Simulation summary

[PBEsol] N diffusion along the Σ7 (321)[-111] symmetric tilt grain boundary in bcc Ta (remark: the same calculation in r2SCAN missed its lab check): N interstitial migration barrier along [-111] = 1.30 eV, N interstitial migration barrier along [1-45] = 2.21 eV
[PBEsol] grain boundary diffusion of N along the Σ5 (310)[001] symmetric tilt grain boundary in fcc Ir (remark: the same calculation in r2SCAN missed its lab check): N interstitial migration barrier along [001] = 0.88 eV, N interstitial migration barrier along [1-30] = 0.99 eV